Calculated properties

Task: estimate the r2SCAN+SOC result for Ga substituting for B in InAl2BP4 [C2] (1 in 6).
Answer: energy of substitution -2.28 eV

Q: What does HSE06 give for O substituting for N in Zr4BN2 [Cmcm] (1 in 12)?
A: The energy of substitution is -1.59 eV.

Task: estimate the HSE12 result for an Ag substitutional on Zn in Y2ZnAl [Fm-3m, cubic] (1 out of 8).
Answer: density of states within about 0.4 eV of the Fermi energy 0.437 states/eV per atom

Task: estimate the r²SCAN result for a Br substitutional on S (site 2 of 4) in RbVP2S7 [C2, monoclinic] (1 out of 28).
Answer: theoretical widest gap in the density of states around EF 0.472 eV and theoretical electronic gap between occupied and empty levels 0.107 eV